Calculated properties

Calculations on the reaction Hf(NMe2)4 → HfC8H24N4(H)* (in which the surface's O-H bond parts, with what it took from the surface in brackets; Hf(NMe2)4 = tetrakis(dimethylamido)hafnium) at a full inhibitor layer of trimethoxy(phenyl)silane (bound by SiPh(OMe)3 + H* → SiC8H11O2* + CH4O; 2.5 per nm²) on amorphous HfO2 with 6.7 OH per nm² (1.19 nm² cell) with HSE06-D3(BJ)//r2SCAN+rVV10 (remark: not checked against measurements; a product has no bond to the surface, and might desorb; a surface atom is drawn up, over an unknown barrier; one patch of a glass that a learned potential made) yield a reaction energy from the separated reactants to the adsorbed products of 0.81 eV.
With rev-vdW-DF2//r2SCAN+rVV10, we obtain for the etch step *NiF + *F → NiF2(g) (the Ni is an adatom, and takes F from the terrace) on NiAl(110) with 9.7 F per nm² on its terrace (surface unit cell of 0.92 nm²) (remark: not checked against measurements; its electronic state is in doubt; other bonds change too) an energy change of the surface reaction up to the adsorbed products, without desorption of -0.57 eV.
Calculations on the reaction SiH3(NiPr2) → SiH3* + NiPr2* (SiH3(NiPr2) = (diisopropylamino)silane) on clean molybdenum (110) surface (1.12 nm² surface unit cell) with optB88-vdW//r2SCAN+rVV10 (remark: not checked against measurements) yield a reaction energy from the separated reactants to the adsorbed products of -2.75 eV.
With optB88-vdW//r2SCAN+rVV10, we obtain for the reaction O-H* + Ge2H6 → O-GeH2(GeH3)* + H2 on SiO₂ (amorphous, dried, strained exposed Si, 1.4 free OH/nm²) (1.45 nm² surface unit cell) (remark: not checked against measurements; one patch of a glass that a learned potential made; the slab has a lower form) a reaction energy from the separated reactants to the adsorbed products of -0.77 eV, a ΔE_rxn (separated reactants → separated products) of -0.68 eV and a desorption energy of the gaseous by-product of 0.09 eV.
Calculations on the reaction SiHF3* → SiHF2* + F* on Ni/Si-terminated NiSi(010) (axes b < a < c) with optB88-vdW//rev-vdW-DF2 (remark: not checked against measurements) yield a ΔE of reaction with adsorbates at infinite separation of -0.55 eV.
Calculations on the bond scission of adsorbed CH₃C(CH₂)NH₂ that gives CH₃C(CH)NH₂* and H* on cobalt (0001) with r2SCAN+rVV10//rev-vdW-DF2 (remark: not checked against measurements) yield a ΔE of reaction with adsorbates at infinite separation of -0.17 eV.
With r2SCAN+rVV10, we obtain for the reaction Si-H + NH3 → Si-NH2 + H2 of one molecule with one Si-H bond in amorphous hydrogenated silicon carbonitride (a-SiCN:H) containing 39 at.% hydrogen (Si₃₆N₂₂C₂₈H₅₄ model) (averaged over 3 representative bonds) (remark: this method missed its lab check on reaction energies; the glass is a bond-switching model; at some sites it includes a lasting rearrangement of the glass) a reaction energy (relative to the gas-phase molecule and pristine glass, by-product in the gas phase, negative if exothermic) of -0.42 eV.
Calculations on CCCCC* dissociation into CCCC* and C* on Rh(211) with optB88-vdW//rev-vdW-DF2 (remark: not checked against measurements) yield a ΔE of reaction with adsorbates at infinite separation of -0.82 eV.
With rev-vdW-DF2, we obtain for the transformation of surface-bound Ta(NH₃)F₅ into surface-bound Ta(NH₂)(HF)F₄ on the nitrogen-terminated (10-11) face of epsilon-TaN (remark: this method puts whole depositions too far uphill) a ΔE of reaction with adsorbates at infinite separation of 1.09 eV.
With RPBE//rev-vdW-DF2, we obtain for the bond scission of adsorbed CCC(CH₃)CO that gives CCC(CH₂)CO* and H* on ruthenium (10-15) (remark: not checked against measurements) a ΔE of reaction with adsorbates at infinite separation of 0.23 eV.
Calculations on the elementary step CH₂NH* → CH₂N* + H* at the N/Ti-terminated (100) surface of TiN with r2SCAN+rVV10//rev-vdW-DF2 (remark: not checked against measurements) yield a ΔE of reaction with adsorbates at infinite separation of 0.51 eV.
With rev-vdW-DF2, we obtain for the reaction N2* → 2 N* on Si-terminated tetragonal MoSi2(112) (remark: not checked against measurements; the surface itself rearranges) a ΔE of reaction with adsorbates at infinite separation of -1.78 eV.
With r2SCAN+rVV10//rev-vdW-DF2, we obtain for the reaction NH* → H* + N* on Si/Ti-terminated C54-TiSi2(131) (axes a < b < c) (remark: not checked against measurements) a ΔE of reaction with adsorbates at infinite separation of 0.31 eV.
Calculations on the reaction TaI2* + H* → TaI* + HI* on Si-terminated TaSi2(10-12) with r2SCAN+rVV10//rev-vdW-DF2 (remark: this method puts whole depositions too far uphill; the surface itself rearranges) yield a ΔE of reaction with adsorbates at infinite separation of 1.70 eV.
Calculations on the reaction HfCl4 → HfCl3* + Cl* at a full inhibitor layer of iodoethane (bound by EtI → C2H4* + I* + ½ H2; 2.7 per nm²), less one molecule per cell, on clean tungsten (110) surface (1.48 nm² surface unit cell) with r2SCAN+rVV10 (remark: not checked against measurements; the inhibitors move aside, over an unknown barrier; the reference layer relaxed to a lower form) yield a reaction energy from the separated reactants to the adsorbed products of -2.27 eV.
Calculations on the reaction O-H* + TiCl4 → O-TiCl3* + HCl (first ligand exchange) on amorphous InGaZnO₄ with an areal OH density of 6.9 groups/nm² (surface cell area 1.16 nm²) with RPBE//r2SCAN+rVV10 (remark: not checked against measurements; one patch of a glass that a learned potential made) yield an overall reaction energy at the best site found, separated reactants to separated products of 0.14 eV.